Simulation summary

ωB97M-V/C-PCM//B3LYP-D4 predicts that the aqueous cleavage of the Si-O bond of Si(C3H7)(OH)2-OSiH3 (a cluster model of a low-k film or a silane's monolayer) by HF (associative pathway, 3 additional explicit waters, etchant concentration 1 mol/L) (remark: this method missed its lab check) has a Gibbs energy barrier at 25 °C (largest rise from the reactants or any minimum reached first) of 74.1 kJ/mol and a log10 of the Eyring rate per bond in s⁻¹ (25 °C, 1 mol/L of etchant) of -0.2.

transition-state theory with Eckart tunneling on r²SCAN-D4//ωB97X-D3(BJ) gives gas-phase abstraction from GaF<sub>3</sub> by atomic hydrogen to form GaF<sub>2</sub> and HF a log10 of the rate constant in cm³ molecule⁻¹ s⁻¹ (100 °C, high-pressure limit) of -10.7, a log10 of the rate constant in cm³ molecule⁻¹ s⁻¹ (200 °C, high-pressure limit) of -10.6, a log10 of the rate constant in cm³ molecule⁻¹ s⁻¹ (300 °C, high-pressure limit) of -10.5 and a log10 of the rate constant in cm³ molecule⁻¹ s⁻¹ (400 °C, high-pressure limit) of -10.4.

r²SCAN ΔSCF on r²SCAN+rVV10 geometries predicts that an O atom (in C5HF6O2; bonded to C, and to Ga of the surface; one of 2 alike) of reacted hexafluoroacetylacetone (enol) (split into C5HF6O2 (on Ga) and H (on O)) on InGaZnO<sub>4</sub> (amorphous, 6.9 surface OH per nm²) (surface concentration Γ = 0.86 nm⁻²) (remark: its lab check passed, but had no case like this; one small patch, and a learned potential made the glass; the surface is metastable, as it has a lower form; other products may be lower) has a core-level O 1s binding energy (from the vacuum level of the adsorbate-free surface, calibrated to one measured line) of 537.20 eV, a core-level O 1s binding-energy shift (relative to the substrate's own line) of 2.66 eV, an initial-state part of the O 1s shift (relative to the substrate's own line) of 1.75 eV and a final-state (screening) part of the O 1s shift (relative to the substrate's own line) of 0.91 eV.

rev-vdW-DF2 predicts that the band of the antisymmetric Si-N stretch of NH bonded to two Si (mixed with the bend of NH bonded to two Si; motion of the slab's own bonds; 9 modes per cell) on β-Si3N4(0001) with 6.0 F and 6.0 NH per nm² (1.5 nm² surface cell) has a mean length of the stretching bonds of 1.703 Å.